DFT results

LDA gives wurtzite Ga₀.₇₅Sc₀.₂₅N containing 33.3 at.% aluminum relative to total cations (fully relaxed, single Ga₂₀Al₁₆Sc₁₂N₄₈ SQS) (remark: not checked against measurements) a κ⊥ (static, perpendicular to c, fixed strain) of 10.09 and a static relative permittivity εr along c at constant strain of 12.77.
HSE06-D3(BJ)//r2SCAN+rVV10 gives the etch step (*C)3SiH + HF(g) → (*C)3SiF + H2(g) (HF replacing H) on SiC (4H polytype, (0001) surface, each top Si singly H-terminated) (periodic slab with a lateral area of 0.98 nm²) (remark: r2SCAN+rVV10 missed its lab check on barriers; on the hexagonally stacked one of this polytype's two terraces) an activation energy from the adsorbed state of 1.62 eV, a transition-state energy relative to the separated reactants of 1.50 eV and a reverse activation energy relative to the adsorbed products of 2.73 eV.
r2SCAN+rVV10//rev-vdW-DF2 gives the reaction Nb(CH3O)5(g) + 2 SiH2Cl2(g) → NbSi2(s) + 5 HCHO(g) + 5/2 H2(g) + 4 HCl(g) (remark: this method missed its lab check, putting depositions too far uphill) a reaction energy without zero-point or thermal corrections of 11.39 eV, a ΔrG at 200 °C, pi = 1 bar for every gas of 5.05 eV, a ΔrG at 300 °C, pi = 1 bar for every gas of 3.95 eV and a ΔrG at 400 °C, pi = 1 bar for every gas of 2.85 eV.
r2SCAN+rVV10 predicts that the clean Mo(110) surface after uptake of 3.6 Br atoms/nm² (lateral cell area of 0.84 nm²) has a ⟨q_Bader⟩, added Br, CN_Mo = 3 of -0.57 e and a mean Br-Mo bond length for added Br bonded to 3 Mo of 2.692 angstrom.
transition-state theory on optB88-vdW//r2SCAN+rVV10 predicts that the reaction [C4H12NSi]* + Ru(chd)(CO)3 → [C4H12NSi]Ru(chd)(CO)2* + CO (Ru(chd)(CO)3 = tricarbonyl(1,3-cyclohexadiene)ruthenium) at a full inhibitor layer of bis(dimethylamino)dimethylsilane (bound by SiMe2(NMe2)2 + H* → SiC4H12N* + C2H7N; 2.1 per nm²), less one molecule per cell, on amorphous SiO2 with 4.1 OH per nm² (1.45 nm² cell, gas at 10 Pa) (remark: not checked against measurements; an unconfirmed saddle; one patch of a glass that a learned potential made; the reference layer relaxed to a lower form; the slab has a lower form; with estimated vibrations) has a log10(r_net / s⁻¹) per site at 150 °C, competing reactions neglected of -13.6, a log10(r_net / s⁻¹) per site at 250 °C, competing reactions neglected of -11.0 and a log10(r_net / s⁻¹) per site at 350 °C, competing reactions neglected of -9.2.
r²SCAN predicts that Au (Fm3̄m, No. 225) (under (110)[11̄0] shear, all other stress components relaxed) has an ε⊥ (normal to the slip plane) at shear strain γ = 17.5% of -3.1 %, an ε⊥ (normal to the slip plane) at shear strain γ = 21% of -4.2 % and an ε⊥ (normal to the slip plane) at shear strain γ = 24.5% of -5.3 %.
HSE06 on r2SCAN geometries predicts that an In atom (bonded to 5 O; to 6 O without the defect; 2.63 Å from the defect) at an O vacancy holding one H (charge +1; as H on metal; the missing O was bonded to 4 In; nearest metals In at 2.2 Å, In at 2.2 Å, In at 2.4 Å, In at 2.6 Å and In at 3.6 Å) in am-In₂O₃ (remark: such values missed their lab check, which had only other elements; a learned potential made the glass; includes a lasting rearrangement of the glass) has a ¹¹⁵In NMR quadrupolar coupling parameter C_Q of 203 MHz.
rev-vdW-DF2 gives AlMe2(OiPr) adsorbed on TiN(111), with a full layer of O in the places of the next N, and H on one O in three (coverage 1.08 per nm², reacted: AlC5H14O (with H from the surface, on O)) (remark: not checked against measurements; an idealized termination; counts from the monomer, though the vapour can be largely dimers; other products may be lower) a reactive adsorption energy E_ads vs. gas-phase adsorbate (more negative = stronger binding) of -2.31 eV.
transition-state theory on r2SCAN+rVV10 predicts that the reaction BH2* → BH* + H* (decomposition of an adsorbed fragment; the group's H moves to a surface Ge atom that is two bonds from its site, and its B atom bonds to a surface Sn atom that is bonded to its site) at the two atoms of one dimer (Ge-BH2 and Sn-H) on Ge(001)-(2×1), bare except at the reaction site (2.56 nm² slab cell) (remark: this method missed its lab check on barriers; the surface rearranged as it relaxed) has a log10 of the rate coefficient for crossing the barrier, in s⁻¹, at 300 °C of -1.7, a log10 of the rate coefficient for crossing the barrier, in s⁻¹, at 400 °C of 0.6 and a log10 of the rate coefficient for crossing the barrier, in s⁻¹, at 500 °C of 2.2.
HISS predicts that O interstitial in amorphous InGaZnO₄ (at a site where it rests at charge 0 as a peroxide ion, with O bonded to Ga at 1.86 Å, and O bonded to Zn at 2.01 Å, In at 2.15 Å, Fermi level at the conduction band minimum, against ½O2) (remark: a learned potential made the glass; not checked against measurements, and a related check on crystals missed; one site in one model) has a defect formation energy, q = 0 of 0.63 eV and a defect formation energy, q = -2 of -1.97 eV.
ωB97M-V/C-PCM//B3LYP-D4 with no outer waters gives the complexation equilibrium [Cu(NH₃)₅]²⁺ + NH₃ ⇄ [Cu(NH₃)₆]²⁺ in water (remark: the same calculation in ωB97M-V/SMD missed its lab check) a log K for binding at 25 °C of -1.8.
optB88-vdW//rev-vdW-DF2 gives SiCl₂I* → SiClI* + Cl* on the Si-terminated Mo₃Si(110) surface (remark: not checked against measurements) a reaction energy at infinite separation of the adsorbed species of 0.16 eV.
PBE0-D3(BJ)//ωB97X-D3(BJ) gives the gas-phase dissociative ionization e⁻ + Ru(C4H6)(CO)3 → Ru(C4H6)(CO)2 + CO⁺ + 2 e⁻ (ligand: butadiene) (remark: not checked against measurements) an Eth (thermochemical, 0 K) of 15.80 eV.
r2SCAN on r2SCAN+rVV10 geometries gives reacted SiH3 (split into SiH (on Rh) and 2 × H (on Rh)) on adsorbate-free Rh(111) (θ = 1.01 nm⁻²) (remark: other products may be lower) an electron work function (EWF) with adsorbate of 5.00 eV.
B2GP-PLYP-D3(BJ)//ωB97X-D3(BJ) gives ion-pair production in the gas phase (e + SiClBr → SiBr⁺ + Cl⁻ + e) (remark: not checked against measurements) an Eth (thermochemical, 0 K) of 8.05 eV.
r²SCAN gives the Σ67 (337)[1-10] symmetric tilt grain boundary in fluorite NiSi2 (remark: a lower structure may exist; may depend on the cell's size) a d_min(Ni-Ni) of 2.51 angstrom, a shortest Ni–Si interatomic distance of 2.23 angstrom and a d_min(Si-Si) of 2.33 angstrom.
r²SCAN gives an In atom (neighbours O at 2.12, 2.16, 2.17, 2.22, 2.24 and 2.27 Å; nearest metal Zn at 3.23 Å; 4.0 Å from the defect) at interstitial H (charge 0; as H on metal; nearest metals Zn at 1.9 Å, In at 2.0 Å, Ga at 2.6 Å, In at 2.9 Å and Zn at 3.0 Å) in amorphous 3:1:2 indium-gallium-zinc oxide (remark: a learned potential made the glass; the structure isn't a minimum in HSE06; this form is never the stable one in HSE06) an atomic s spin population ρs in the PAW sphere of -0.002 electrons, a p contribution to the atom's net spin in its projector augmented-wave (PAW) sphere of -0.001 electrons and a d component of the site-projected spin magnetisation (PAW sphere) of 0.000 electrons.
PBE0-D3(BJ)/SMD//B3LYP-D4 gives the aqueous cleavage of the Hf-O bond of Hf(OH)3-OZr(OH)3 (a cluster model of doped or mixed HfO2) by F⁻ (3 further explicit waters, etchant at 1 mol/L, an alternative to the lowest path found, a path on which the metal first binds the new group) (remark: this method missed its lab check; the metal has fewer neighbors than in many solids, so may react far more easily than its film; the metal may hold too few waters; ωB97M-V's barriers on metals are below measured ones; forms with a further bridge, which can be much lower, were left out) an overall free-energy barrier ΔG‡ (25 °C, largest climb from the reactants or any earlier minimum) of 54.5 kJ/mol.
optB88-vdW//r2SCAN+rVV10 predicts that the reaction [C2H5O]* + Mo(NtBu)2(NMe2)2 → NMe2* + [C2H5O]Mo(NtBu)2(NMe2) (Mo(NtBu)2(NMe2)2 = bis(tert-butylimido)bis(dimethylamido)molybdenum) at a full inhibitor layer of ethanol (bound by EtOH + OH* → C2H5O* + H2O; 5.4 per nm²), less one molecule per cell, on amorphous Al2O3 with 7.2 OH per nm² (1.11 nm² cell) (remark: not checked against measurements; one patch of a glass that a learned potential made; the slab has a lower form) has a reaction energy to the fully separated products, referenced to the separated reactants of 0.39 eV.
r2SCAN-D4/SMD//B3LYP-D4 gives the reaction of the H₂PO₄⁻ anion with Si(OH)₂F–OSiH₃ (model compound for SiO₂) that cleaves the Si–O linkage in water (plus 3 explicit H2O, etchant conc. 1 M, proceeding associatively) (remark: this method missed its lab check; in ωB97M-V/SMD it lies below a neighboring minimum, so is no barrier from that side) a relative free energy of the second transition structure (H transfer) at 25 °C, with the sum of the isolated reactants set to zero of 29.4 kJ/mol.
CCSD(T)//ωB97X-D3(BJ) predicts that the gas-phase dissociative ionization e⁻ + SbCl2Br → SbClBr + Cl⁺ + 2 e⁻ (remark: not checked against measurements) has an Eth (thermochemical, 0 K) of 16.21 eV.
r2SCAN+rVV10 on rev-vdW-DF2 geometries gives one Ca atom on free-standing pristine monolayer 1H-NbS2 (remark: this method missed its lab check; noisy, as this method makes the sheet falsely magnetic) a binding strength at the deepest site, measured from the isolated atom (positive if bound) of 5.33 eV and a transition-state energy for penetration relative to the free atom of -0.07 eV.
RPBE gives Ta on Co's site in hcp Co (P63/mmc) (remark: this method missed its lab check) a relaxation volume of 6.0 Å3, a formation energy sensitivity to equibiaxial tensile strain in the (001) plane, ∂E_form/∂ε of -105 meV/% and a strain derivative of the defect formation energy under uniaxial tension along [100] of -30 meV/%.
r2SCAN+rVV10 gives the reaction N-H* + HfCl4 → N-HfCl3* + HCl on β-Si3N4(0001) with 6.0 Si-H and 6.0 NH per nm² (1.50 nm² cell) (remark: this method missed its lab check on barriers; a lower path may exist) an activation barrier from the adsorbed state of 2.17 eV and a transition-state energy relative to the separated reactants of 1.51 eV.